Crystal & Space group & System & Method & Remark & Result \\
\hline
In$_2$GaP$_2$As & Immm & external pressure of 10 GPa & r²SCAN & - & density of states within about 0.2 eV of the Fermi level 0.448 states/eV per atom \\
Cs2FeF6 & P-3m1 & spins alternating (10-10) planes & HSE06 & - & magnetic moment 0.11 μB/atom \\
W & Fd-3m & - & HSE06 & - & density of states within about 0.2 eV of the Fermi level 0.855 states/eV per atom \\
In$_2$AlN$_2$As & P3m1 & - & BEEF-vdW & - & formation energy -0.12 eV/atom \\
Co$_8$BC$_3$ & C2/m & ↑↓↑↓ spin stacking of (010) planes & PBEsol & doubtful & magnetic moment 0.06 μB/atom \\
Mn$_2$Fe$_4$CoNi$_5$ & Pmm2 & +0.5% uniaxial strain parallel to [010] & MEAM (force field) & - & energy relative to the unstrained cell 0.149 meV/atom; uniaxial stress, positive in tension 0.838 GPa \\
Cu$_2$NI & P-6m2 & - & AM05 & - & density of states within about 0.4 eV of the Fermi level 0.404 states/eV per atom \\
Ag$_2$AlInSTe$_3$ & P1 & - & r²SCAN & - & hole mass (harmonic mean over directions) 0.307 m_e \\
CaTiGe$_2$O$_7$ & C2 & - & PBEsol & - & volume 12.4 Å³/atom \\
CeZnMg & P63/mmc & - & r²SCAN & - & magnetic moment 0.47 μB/atom \\
Mg$_4$CdHgS$_6$ & P2/m & - & MACE-MPA-0 (machine-learned potential) & - & lowest optical phonon at the zone centre (negative if imaginary) 36.36 cm⁻¹ \\
XeF4 & I4/m & at 4 GPa & r2SCAN+D3(BJ) & - & hole mass (harmonic mean over directions) 2.165 m_e; shear modulus (Hill average) 20.67 GPa; Young's modulus (Hill average) 53.54 GPa; elastic constant C11 85.82 GPa; elastic constant C12 35.93 GPa \\
Rh3Ga & Fm-3m & - & WC & - & magnetic moment 0.00 μB/atom \\
C$_6$H$_2$B$_2$Cl$_2$Se$_4$ & P-1 & - & HSE06+D3(BJ) & doubtful & hole mass (harmonic mean over directions) 3.283 m_e \\
CdAg$_3$ & Pm-3m & - & PET-OMAD-S (machine-learned potential) & - & formation energy -0.06 eV/atom \\
Ta$_2$Ir$_5$RuSi$_4$ & I4/mmm & - & LDA (VWN) & - & density of states within about 0.4 eV of the Fermi level 0.444 states/eV per atom \\